| compound | symmetry | case | theory | result |
|---|---|---|---|---|
| Hf2CO | #160 | - | r2SCAN | N(E) within ~0.2 eV of E_F 0.306 states/eV per atom; intraband plasma frequency ω_p (isotropic average) 3.038 eV; intraband plasma energy for polarisation parallel to the basal plane 2.897 eV; unscreened plasma frequency along c 3.302 eV; direction-averaged ρλ 24.43 10⁻¹⁶ Ω m²; ρλ figure of merit for basal-plane transport 28.39 10⁻¹⁶ Ω m² |
| AlB2N3 | I-4m2 | -0.5% biaxial strain in the (100) plane | PBEsol | E_strain 0.930 meV atom⁻¹; average in-plane normal stress (+ tensile, − compressive) -3.966 GPa |